Computed values

r²SCAN+rVV10 run on SiO₂(101) (α-cristobalite, 4.9 single silanols/nm²), reaction Zn-O-H* + SiCl4 → Zn-O-SiCl3* + HCl (next cycle's ligand exchange; following O-H* + ZnMe2 → O-ZnMe* + CH4 and then O-ZnMe* + H2O → O-Zn(OH)* + CH4; the grafted Zn is bonded to one O and one OH of the surface), 1.63 nm² cell finished: pre-reaction HOMO level of the slab relative to E_vac = -7.45 eV, position of the initial slab's lowest empty electronic state relative to E_vac = -1.85 eV